DFT results

At the DFT (r2SCAN) level, the bound C–vacancy pair, with the vacancy on the Al site, in Al3Sc (Pm-3m) (C coordinated by 3 Al and 2 Sc) shows a shortest C-Al distance of 1.97 Å, a shortest C-Sc distance of 2.14 Å, a distance of C from the nearest ideal Al site (an occupied one) of 1.94 Å and a distance of C from the nearest vacated Al site of 2.1 Å.
At the DFT (r2SCAN) level, C trapped at a vacancy of Au in AuAl2 (Fm-3m) (C next to 6 Al) shows a shortest C-Al distance of 2.21 Å and a distance of C from the nearest ideal Au site (a vacated one) of 0.38 Å.
According to DFT (r2SCAN), C_i at the asymmetric 31° (-5 -3 4)/(-3 2 1) GB in θ-CuAl2 (site 50 of 95, sorted from most to least stable with an ML potential, 0.91 solute atoms nm⁻²) has a shortest C-Al distance of 1.98 Å and a Voronoi volume of the C solute of 9.8 Å³.